Computed values

compound  case  theory  remark  mean length of the stretching bonds [Å]
α-cristobalite SiO2(101) with 4.9 single silanols per nm²  band of the symmetric N-C stretch of CH3 bonded to N (2 modes per cell) at the reacting site after the step O-SiMe3* + ZrCp(NMe2)3 → O-Zr(C5H5)(NMe2)2* + SiMe3(NMe2) (earlier: SiMe3(NMe2) binds at O-H and loses NMe2 as HNMe2), 1.6 nm² cell  rev-vdW-DF2  the product may have lower forms  1.461